GGA-PBEsol run on Mg6MnAs2 in P-62m, -0.75% uniaxial strain along [0001] (remark: doubtful: differences from other cells or methods may come from unequal k-meshes, smearings or other settings) finished: MAE (positive for easy axis) = 0.007 meV per atom, magnetocrystalline anisotropy energy density (positive for an easy axis) = 0.058 MJ/m³